First-principles data

1. Ca1 N2 Ti1 [#122]: GGA-PBEsol lowest zone-center optical phonon frequency (negative if imaginary) 156.2 1/cm, mean electronic dielectric constant ε∞ 7.052, polarization-averaged long-wavelength refractive index 2.655, ne − no -0.071
2. Nb1 Ni2 Ru4 Ta1 [#139]: HISS lowest zone-center optical phonon frequency (negative if imaginary) 95.67 1/cm
3. SnO2 [P21/c]: HSE lowest zone-center optical phonon frequency (negative if imaginary) 74.96 1/cm
4. Cr1 Mn2 Ni1 [#225], +3.6% biaxial strain in (001), no Poisson relaxation: GGA-PBEsol (remark: doubtful) lowest zone-center optical phonon frequency (negative if imaginary) 193.9 1/cm
5. Cu1 Pb1 Sr2 Te4 [#10]: r²SCAN lowest zone-center optical phonon frequency (negative if imaginary) 16.13 1/cm
6. Al4PAs3 [Amm2], at 6 GPa: GGA-PBEsol lowest zone-center optical phonon frequency (negative if imaginary) 60.25 1/cm, average κL at 300 K 37.27 W/mK, direction-averaged lattice contribution to the thermal conductivity at 300 K with every element isotopically pure 37.27 W/mK
7. Ge6 Pd1 Pt1 Sr2 [#38]: GGA-PBEsol lowest zone-center optical phonon frequency (negative if imaginary) 79.83 1/cm
8. inverse Heusler Mn₂RuSn, biaxially strained by -1% in the (111) plane: r²SCAN lowest zone-center optical phonon frequency (negative if imaginary) 146.2 1/cm